First-principles data

r²SCAN on HSE06 geometries run on 2H-AlN, magnesium–vacancy defect pair (Mg(Al)–V(N)), charge +1, spin 1/2, about Cs symmetry, nucleus: Al with 4 N at 1.87 to 1.92 Å, 2.98 Å from the atom with the most spin, mean of 2 alike finished: quadrupole coupling eQVzz/h of ²⁷Al = -3.00 MHz, net spin on the atom (in its Voronoi cell) = 0.003 electrons